DFT results

r2SCAN run on Sc2GeSe2 (#129) finished: formation energy = -1.52 eV/atom
r2SCAN+rVV10 run on ordered Mg0.75Zn0.25Sb2 (#21) finished: formation energy = -0.18 eV/atom
r2SCAN run on Cu6SnO3 (R-3) finished: formation energy = -0.57 eV/atom
r2SCAN run on Ac3ThBi4 (#221) finished: formation energy = -1.14 eV/atom
r2SCAN+U run on Tm2Mo2O7 (#1) finished: formation energy = -2.94 eV/atom
r2SCAN run on LiSnSb (#129) finished: formation energy = -0.28 eV/atom
HSE06 run on tungsten(VI) oxide (#147) finished: formation energy = -2.12 eV/atom; vs expt.: WO3 (P21/c): formation enthalpy -201.45 kcal/mol (298 K, yellow form)
r2SCAN run on Ba8In8O19 (#8) finished: formation energy = -2.28 eV/atom
r2SCAN run on InAlSe3S2 (#9) finished: formation energy = -0.62 eV/atom
r2SCAN run on TmTa5B12 (#71) finished: formation energy = -0.73 eV/atom
B3LYP run on titania (#59) finished: formation energy = -3.31 eV/atom; vs expt.: TiO2 (phase not stated): formation enthalpy -944.7 kJ/mol, or -3.264 eV/atom (298 K)
r2SCAN run on α-MoB2 (P6/mmm) finished: formation energy = -0.28 eV/atom; vs expt.: formation enthalpy -96.2 kJ/mol (hexagonal, 298 K)
r2SCAN run on Cu5NiGa2S8 (#44) finished: formation energy = -0.53 eV/atom
r2SCAN+rVV10 run on In2Sb(PF6)2Cl3 (#1) finished: formation energy = -2.31 eV/atom
rev-vdW-DF2 run on CaZr2O2N2 (#36) finished: formation energy = -2.58 eV/atom
r2SCAN+rVV10 run on cobalt(II) telluride (#216) finished: formation energy = 0.05 eV/atom; vs expt.: CoTe (P63/mmc): formation enthalpy -39 kJ/mol (298 K)
r2SCAN+U run on CuPd3O4 (P2/m) finished: formation energy = -0.58 eV/atom
r2SCAN+rVV10 run on NaGaTe3 (#62) finished: formation energy = -0.57 eV/atom
r2SCAN run on NaCaMgSbSe (#156) finished: formation energy = -1.23 eV/atom
r2SCAN run on Sm3O3(AsO4) (P21/c) finished: formation energy = -3.09 eV/atom
r2SCAN run on NaGdTaNbO7 (Imma) finished: formation energy = -3.09 eV/atom
r2SCAN+rVV10 run on Sc7InSn4Se16 (#160) finished: formation energy = -1.34 eV/atom
r2SCAN run on AgCuO3 (#9) finished: formation energy = -0.29 eV/atom
r2SCAN run on Ca2Y3In3Te8 (#166) finished: formation energy = -1.33 eV/atom
r2SCAN run on Ta6O7 (Fm-3m) finished: formation energy = -2.23 eV/atom
r2SCAN+rVV10 run on TaOCl3 (#11) finished: formation energy = -2.03 eV/atom; vs expt.: TaOCl3 (phase not stated): formation enthalpy -1.85 eV/atom (298 K)
PBEsol run on Ta3Au4Cd3 (#123) finished: formation energy = -0.15 eV/atom
r2SCAN+rVV10 run on yttrium pyrogermanate (#96) finished: formation energy = -2.90 eV/atom
r2SCAN+rVV10 run on Cu3TiTe4 (#215) finished: formation energy = -0.37 eV/atom
r2SCAN+rVV10 run on NaAc3GeTe3 (#221) finished: formation energy = -1.54 eV/atom
r2SCAN+rVV10 run on Ca2(O2)F2 (#12) finished: formation energy = -3.23 eV/atom
r2SCAN run on BeCo2O4 (Fd-3m) finished: formation energy = -1.79 eV/atom